Computed values

formula, theory, Ga-H distance (new bond in the first product) [Å], Ga-H Mayer bond order (new bond in the first product), Hirshfeld charge on the Ga in the first product [e], Al-C distance (new bond in the second product) [Å], Al-C Mayer bond order (new bond in the second product), Hirshfeld charge on the Al in the second product [e]
gas-phase ligand exchange between GaH(CH3)2 and AlH3 to form GaH2(CH3) and AlH2(CH3), ωB97X-D3(BJ), 1.57, 0.95, 0.43, 1.95, 1.07, 0.52